Computed values

We ran transition-state theory on ωB97M-V//r2SCAN+rVV10 with a CCSD(T) cluster correction on the reaction SiCl3* + H* → SiCl2* + HCl(g) (elimination from an adsorbed fragment; the group's Cl leaves with the other site's H, and its Si atom bonds to that site) at the two atoms of one dimer (Si-SiCl3 and Si-H) on otherwise H-passivated Si(001)-2×1 surface (2.36 nm² cell) (remark: not checked against measurements) and found that its log k (base 10, s⁻¹), 400 °C is -11.0, its log k (base 10, s⁻¹), 600 °C is -5.4, its log k (base 10, s⁻¹), 800 °C is -1.8 and its log k (base 10, s⁻¹), 1000 °C is 0.6.